{"compound": "Pd5CoCu4Bi2", "space_group": "Cm", "method": "DFT-PBEsol", "magnetic moment per atom [μB per atom]": 0.17}
{"compound": "Ni4BiSn2Sb", "space_group": "I4/mmm", "method": "r2SCAN+rVV10", "volume [Å³ per atom]": 18.0}